First-principles data

2H-CdI2, (0001)-oriented surface by rev-vdW-DF2 → E_vac − E_VBM 6.44 eV
Li2PtCl6 (P-31m) by vdW-DF-cx → total magnetic moment per atom 0.00 μB per atom
Eu2O2I (I4/mmm), interstitial O by r²SCAN → binding energy of a single interstitial O atom 0.13 eV, relaxation volume of one O interstitial -15.1 Å3, change in the cell's net magnetic moment due to a single oxygen interstitial 0.00 μB
thortveitite-type Y2Si2O7 by LDA → total magnetic moment per atom 0.00 μB per atom